Simulation summary

WF$_{6}$ on α-quartz SiO$_{2}$(0001) with 9.7 F per nm², adsorbed without dissociation, 0.70/nm² | r²SCAN+rVV10 | deformation energy of the surface: 0.01 eV | energy cost of distorting the adsorbate from its free geometry to its adsorbed geometry: 0.00 eV | adsorbate-surface interaction energy E$_{int}$ at the adsorbed geometry: -0.33 eV | nonlocal dispersion contribution to the adsorption energy: -0.21 eV
Hf(MeCp)2Me(OMe) adsorbed on bare β-Mo2N(001), adsorbed without dissociation, 0.69/nm² | r²SCAN+rVV10 (remark: partly dissociated, with a bond stretched by over 18%; the surface is metastable, as it has a lower form) | deformation energy of the surface: 1.02 eV | energy cost of distorting the adsorbate from its free geometry to its adsorbed geometry: 6.40 eV | adsorbate-surface interaction energy E$_{int}$ at the adsorbed geometry: -10.44 eV
SiMe4 adsorbed on fluorinated bixbyite In2O3(111), with 3.4 bridging F per nm², adsorbed without dissociation, 0.56/nm² | r²SCAN+rVV10 | deformation energy of the surface: 0.04 eV | energy cost of distorting the adsorbate from its free geometry to its adsorbed geometry: 0.05 eV | adsorbate-surface interaction energy E$_{int}$ at the adsorbed geometry: -0.80 eV | nonlocal dispersion contribution to the adsorption energy: -0.37 eV
SiH$_{2}$Cl$_{2}$ adsorption complex on clean Ag(111), adsorbed without dissociation, 0.87/nm² | r²SCAN+rVV10 | deformation energy of the surface: 0.00 eV | energy cost of distorting the adsorbate from its free geometry to its adsorbed geometry: 0.00 eV | adsorbate-surface interaction energy E$_{int}$ at the adsorbed geometry: -0.48 eV | nonlocal dispersion contribution to the adsorption energy: -0.32 eV | adsorption-induced change in zero-point energy: 0.00 eV | ω$_{max}$ of the adsorbate (harmonic): 2271 1/cm
SiMe3(OH) adsorbed on bare monoclinic HfO2(-111), adsorbed without dissociation, 0.76/nm² | r²SCAN+rVV10 (remark: at best metastable, as a reacted form is lower in r2SCAN+rVV10) | deformation energy of the surface: 0.38 eV | energy cost of distorting the adsorbate from its free geometry to its adsorbed geometry: 0.11 eV | adsorbate-surface interaction energy E$_{int}$ at the adsorbed geometry: -2.13 eV | nonlocal dispersion contribution to the adsorption energy: -0.43 eV
(CH3C5H4)Pt(CH3)3 adsorbed on a bare Ta(110) slab, adsorbed without dissociation, 0.81/nm² | r²SCAN+rVV10 (remark: partly dissociated, with a bond stretched by over 18%; at best metastable, as a reacted form is lower in r2SCAN+rVV10) | deformation energy of the surface: 0.44 eV | energy cost of distorting the adsorbate from its free geometry to its adsorbed geometry: 4.07 eV | adsorbate-surface interaction energy E$_{int}$ at the adsorbed geometry: -7.46 eV | nonlocal dispersion contribution to the adsorption energy: -0.93 eV
HBr on monoclinic ZrO$_{2}$(001) after fluorination to 7.5 bridging F per square nanometre, adsorbed without dissociation, 0.93/nm² | r²SCAN+rVV10 (remark: at best metastable, as a reacted form is lower in r2SCAN+rVV10) | deformation energy of the surface: 0.07 eV | energy cost of distorting the adsorbate from its free geometry to its adsorbed geometry: 0.00 eV | adsorbate-surface interaction energy E$_{int}$ at the adsorbed geometry: -0.65 eV | nonlocal dispersion contribution to the adsorption energy: -0.18 eV | adsorption-induced change in zero-point energy: 0.04 eV | ω$_{max}$ of the adsorbate (harmonic): 2549 1/cm
PH$_{3}$ on clean GaSb(110), adsorbed without dissociation, 0.63/nm² | r²SCAN+rVV10 | deformation energy of the surface: 0.09 eV | energy cost of distorting the adsorbate from its free geometry to its adsorbed geometry: 0.10 eV | adsorbate-surface interaction energy E$_{int}$ at the adsorbed geometry: -0.99 eV | nonlocal dispersion contribution to the adsorption energy: -0.17 eV | adsorption-induced change in zero-point energy: 0.07 eV | ω$_{max}$ of the adsorbate (harmonic): 2449 1/cm
PH3 adsorbed on bare α-Al2O3(1-102), coverage 0.82 per nm², intact | r²SCAN+rVV10 | deformation energy of the surface: 0.16 eV | energy cost of distorting the adsorbate from its free geometry to its adsorbed geometry: 0.06 eV | adsorbate-surface interaction energy E$_{int}$ at the adsorbed geometry: -1.11 eV | nonlocal dispersion contribution to the adsorption energy: -0.19 eV | adsorption-induced change in zero-point energy: 0.09 eV | ω$_{max}$ of the adsorbate (harmonic): 2472 1/cm
C$_{2}$H$_{4}$ on the bare Y$_{2}$O$_{3}$(111) surface, bixbyite structure, adsorbed without dissociation, 0.52/nm² | r²SCAN+rVV10 | deformation energy of the surface: 0.02 eV | energy cost of distorting the adsorbate from its free geometry to its adsorbed geometry: 0.01 eV | adsorbate-surface interaction energy E$_{int}$ at the adsorbed geometry: -0.65 eV | nonlocal dispersion contribution to the adsorption energy: -0.19 eV | adsorption-induced change in zero-point energy: 0.04 eV | ω$_{max}$ of the adsorbate (harmonic): 3207 1/cm
acetic acid adsorbed on AlN(0001), with three F for every four top Al atoms, adsorbed without dissociation, 1.00/nm² | r²SCAN+rVV10 (remark: the slab has an unscreened polarization field; a bond of the surface opens) | deformation energy of the surface: 1.23 eV | energy cost of distorting the adsorbate from its free geometry to its adsorbed geometry: 0.54 eV | adsorbate-surface interaction energy E$_{int}$ at the adsorbed geometry: -4.92 eV | nonlocal dispersion contribution to the adsorption energy: -0.28 eV
BCl$_{3}$ adsorbed on bare W-terminated WC(0001), adsorbed without dissociation, 1.14/nm² | r²SCAN+rVV10 (remark: at best metastable, as a reacted form is lower in r2SCAN+rVV10) | deformation energy of the surface: 0.18 eV | energy cost of distorting the adsorbate from its free geometry to its adsorbed geometry: 1.95 eV | adsorbate-surface interaction energy E$_{int}$ at the adsorbed geometry: -4.38 eV | nonlocal dispersion contribution to the adsorption energy: -0.54 eV | adsorption-induced change in zero-point energy: 0.00 eV | ω$_{max}$ of the adsorbate (harmonic): 606 1/cm
HNMe2 adsorbed on GaAs(100)-(2×2), ending in As-S pairs, coverage 0.78 per nm², intact | r²SCAN+rVV10 | deformation energy of the surface: 0.57 eV | energy cost of distorting the adsorbate from its free geometry to its adsorbed geometry: 0.04 eV | adsorbate-surface interaction energy E$_{int}$ at the adsorbed geometry: -1.67 eV | nonlocal dispersion contribution to the adsorption energy: -0.32 eV
EtSH adsorbed on bare Re(0001), coverage 0.95 per nm², intact | r²SCAN+rVV10 (remark: at best metastable, as a reacted form is lower in r2SCAN+rVV10) | deformation energy of the surface: 0.16 eV | energy cost of distorting the adsorbate from its free geometry to its adsorbed geometry: 0.03 eV | adsorbate-surface interaction energy E$_{int}$ at the adsorbed geometry: -2.09 eV | nonlocal dispersion contribution to the adsorption energy: -0.43 eV
WF$_{6}$ on clean RuO$_{2}$(110), adsorbed without dissociation, 0.85/nm² | r²SCAN+rVV10 (remark: partly dissociated, with a bond stretched by over 18%; the slab's magnetism is unchecked; the slab's magnetism is probably much exaggerated) | deformation energy of the surface: 0.67 eV | energy cost of distorting the adsorbate from its free geometry to its adsorbed geometry: 3.56 eV | adsorbate-surface interaction energy E$_{int}$ at the adsorbed geometry: -5.73 eV | nonlocal dispersion contribution to the adsorption energy: -0.47 eV
AsH$_{3}$ adsorbate on a substrate-free WSe$_{2}$ monolayer, adsorbed without dissociation, 0.66/nm² | r²SCAN+rVV10 | deformation energy of the surface: 0.00 eV | energy cost of distorting the adsorbate from its free geometry to its adsorbed geometry: 0.00 eV | adsorbate-surface interaction energy E$_{int}$ at the adsorbed geometry: -0.19 eV | nonlocal dispersion contribution to the adsorption energy: -0.13 eV | adsorption-induced change in zero-point energy: 0.02 eV | ω$_{max}$ of the adsorbate (harmonic): 2196 1/cm
Cl$_{2}$ on the fluorinated rutile SnO$_{2}$(110) surface carrying 4.7 terminal and 4.7 bridging F atoms per nm², adsorbed without dissociation, 0.78/nm² | r²SCAN+rVV10 (remark: the gap nearly closes, so it's sensitive to the cell and method) | deformation energy of the surface: 0.01 eV | energy cost of distorting the adsorbate from its free geometry to its adsorbed geometry: 0.00 eV | adsorbate-surface interaction energy E$_{int}$ at the adsorbed geometry: -0.36 eV | nonlocal dispersion contribution to the adsorption energy: -0.19 eV | adsorption-induced change in zero-point energy: 0.02 eV | ω$_{max}$ of the adsorbate (harmonic): 545 1/cm
Hf(OEt)4 adsorbed on hydroxylated anatase TiO2(001), with 4.7 terminal OH per nm², adsorbed without dissociation, 0.39/nm² | r²SCAN+rVV10 (remark: the real surface's reconstruction is left out) | deformation energy of the surface: 2.94 eV | energy cost of distorting the adsorbate from its free geometry to its adsorbed geometry: 2.48 eV | adsorbate-surface interaction energy E$_{int}$ at the adsorbed geometry: -8.43 eV | nonlocal dispersion contribution to the adsorption energy: -1.10 eV
atomic N on rutile GeO$_{2}$(110) with no coadsorbates, 0.93/nm² coverage | r²SCAN+rVV10 | deformation energy of the surface: 2.11 eV | adsorbate-surface interaction energy E$_{int}$ at the adsorbed geometry: -3.22 eV | nonlocal dispersion contribution to the adsorption energy: -0.13 eV | adsorption-induced change in zero-point energy: 0.08 eV | ω$_{max}$ of the adsorbate (harmonic): 807 1/cm
acetylacetone (enol) adsorbed on graphite(0001), coverage 0.77 per nm², intact | r²SCAN+rVV10 | deformation energy of the surface: 0.00 eV | energy cost of distorting the adsorbate from its free geometry to its adsorbed geometry: 0.00 eV | adsorbate-surface interaction energy E$_{int}$ at the adsorbed geometry: -0.61 eV | nonlocal dispersion contribution to the adsorption energy: -0.42 eV
RuO4 adsorbed on a free monolayer of h-BN, coverage 0.74 per nm², intact | r²SCAN+rVV10 | deformation energy of the surface: 0.00 eV | energy cost of distorting the adsorbate from its free geometry to its adsorbed geometry: 0.00 eV | adsorbate-surface interaction energy E$_{int}$ at the adsorbed geometry: -0.36 eV | nonlocal dispersion contribution to the adsorption energy: -0.21 eV | adsorption-induced change in zero-point energy: 0.01 eV | ω$_{max}$ of the adsorbate (harmonic): 983 1/cm
acetylacetone (enol) adsorbed on Ge(111), with one Cl on each top Ge atom, adsorbed without dissociation, 0.80/nm² | r²SCAN+rVV10 | deformation energy of the surface: 0.00 eV | energy cost of distorting the adsorbate from its free geometry to its adsorbed geometry: 0.00 eV | adsorbate-surface interaction energy E$_{int}$ at the adsorbed geometry: -0.39 eV | nonlocal dispersion contribution to the adsorption energy: -0.26 eV
ZnEt2 adsorbed on 4H-SiC(000-1), with one H on each top C atom, adsorbed without dissociation, 1.02/nm² | r²SCAN+rVV10 | deformation energy of the surface: 0.00 eV | energy cost of distorting the adsorbate from its free geometry to its adsorbed geometry: 0.01 eV | adsorbate-surface interaction energy E$_{int}$ at the adsorbed geometry: -0.48 eV | nonlocal dispersion contribution to the adsorption energy: -0.35 eV
adsorbed (CH3)3Ga on a bare InAs(110) surface, adsorbed without dissociation, 0.64/nm² | r²SCAN+rVV10 | deformation energy of the surface: 0.13 eV | energy cost of distorting the adsorbate from its free geometry to its adsorbed geometry: 0.36 eV | adsorbate-surface interaction energy E$_{int}$ at the adsorbed geometry: -1.56 eV | nonlocal dispersion contribution to the adsorption energy: -0.36 eV
NF3 adsorbed on bare hexagonal La2O3(0001), coverage 0.83 per nm², intact | r²SCAN+rVV10 (remark: at best metastable, as a reacted form is lower in r2SCAN+rVV10) | deformation energy of the surface: 0.00 eV | energy cost of distorting the adsorbate from its free geometry to its adsorbed geometry: 0.00 eV | adsorbate-surface interaction energy E$_{int}$ at the adsorbed geometry: -0.33 eV | nonlocal dispersion contribution to the adsorption energy: -0.16 eV | adsorption-induced change in zero-point energy: 0.02 eV | ω$_{max}$ of the adsorbate (harmonic): 1055 1/cm
N adatom on clean NiO(100), 0.73/nm² coverage | r²SCAN+rVV10 (remark: no Hubbard U; a bond of the surface opens) | deformation energy of the surface: 2.29 eV | adsorbate-surface interaction energy E$_{int}$ at the adsorbed geometry: -4.77 eV | nonlocal dispersion contribution to the adsorption energy: -0.13 eV | adsorption-induced change in zero-point energy: 0.12 eV | ω$_{max}$ of the adsorbate (harmonic): 1133 1/cm
substrate-free MoS$_{2}$ monolayer with sulfur vacancies on 1/16 of its top-face S sites and adsorbed MoCl$_{5}$, adsorbed without dissociation, 0.72/nm² | r²SCAN+rVV10 (remark: the gap nearly closes, so it's sensitive to the cell and method; at best metastable, as a reacted form is lower in r2SCAN+rVV10) | deformation energy of the surface: 0.00 eV | energy cost of distorting the adsorbate from its free geometry to its adsorbed geometry: 0.01 eV | adsorbate-surface interaction energy E$_{int}$ at the adsorbed geometry: -0.60 eV | nonlocal dispersion contribution to the adsorption energy: -0.44 eV | adsorption-induced change in zero-point energy: 0.01 eV | ω$_{max}$ of the adsorbate (harmonic): 433 1/cm
CH4 adsorbed on InP(100)-(2×2), ending in P dimers with one H each, coverage 0.72 per nm², intact | r²SCAN+rVV10 | deformation energy of the surface: 0.00 eV | energy cost of distorting the adsorbate from its free geometry to its adsorbed geometry: 0.00 eV | adsorbate-surface interaction energy E$_{int}$ at the adsorbed geometry: -0.21 eV | nonlocal dispersion contribution to the adsorption energy: -0.13 eV | adsorption-induced change in zero-point energy: 0.03 eV | ω$_{max}$ of the adsorbate (harmonic): 3148 1/cm